DFT results

RhAl (space group #221), freestanding 5.05 nm thick membrane with (110) surface orientation, made, 24 atomic layers, 300 K, current along [001], by projection on atomic spheres
functional: DFT (r2SCAN)
percentage of ballistic conductance due to states more than 75% localized within 5 Å of the surface: 12 %